Simulation summary

reduced-density amorphous InGaZnO₄ (ρ = 4.75 g cm⁻³), O atom (bonded to 3 In; 3.11 Å from the defect) at interstitial H (charge -1; as H on metal; nearest metals Ga at 1.6 Å, Zn at 2.1 Å, Ga at 3.2 Å, Zn at 3.4 Å and In at 3.7 Å) | HSE06 on r²SCAN geometries (remark: such values missed their lab check; a learned potential made the glass; usually not the lowest form at this charge) | oxygen-17 quadrupolar coupling C_Q: 5.42 MHz